Computed values

Compound, Space group, System, Theory, Remark, Result
Co6P4Ti, P-6m2, "S_P (6-fold site), 1/12 substitution", DFT (PBEsol), -, electronic DOS in a window of about ±0.4 eV centered on the Fermi energy 0.828 states/eV per atom
Cu10MgSr, Pmmm, "Ag_Cu (site 4 of 5), 1/40 substitution", SOGGA, -, electronic DOS in a window of about ±0.4 eV centered on the Fermi energy 0.353 states/eV per atom
Co2FeSi, Fm-3m, "Hf substituting for Fe, 1 in 8", HSE06 hybrid DFT, -, electronic DOS in a window of about ±0.4 eV centered on the Fermi energy 0.137 states/eV per atom; spin polarisation near the Fermi level 99.46 %; net spin magnetisation per cell 44 μB; highest spin magnetic moment among all atomic sites 3.325 μB
Hf2Se6Ta, -, 2D form, vdW-DF-cx, doubtful, electronic DOS in a window of about ±0.4 eV centered on the Fermi energy 0.396 states/eV per atom
Au4InZn3, P4/mmm, -, r2SCAN meta-GGA, -, electronic DOS in a window of about ±0.4 eV centered on the Fermi energy 0.233 states/eV per atom
Ge2Ir, Fm-3m, -, mBEEF, -, electronic DOS in a window of about ±0.4 eV centered on the Fermi energy 0.422 states/eV per atom
Ga3Y4Zn, Pmm2, "Si_Ga (site 3 of 3), 1/12 substitution", HSE12, -, electronic DOS in a window of about ±0.4 eV centered on the Fermi energy 0.533 states/eV per atom
Ca4LaTe8Y3, R-3m, "S_Te (next to 3 Ca, 1 La and 2 Y), 1/16 substitution", r2SCAN meta-GGA, -, electronic DOS in a window of about ±0.4 eV centered on the Fermi energy 0.429 states/eV per atom